Formula & Symmetry & Theory & Energy to give off solid Sb [eV per Sb atom] \\
\hline
half-Heusler TiCoSb & - & r2SCAN & 1.16 \\
ZrRhSb & F-43m, cubic & r²SCAN+rVV10 & 1.68 \\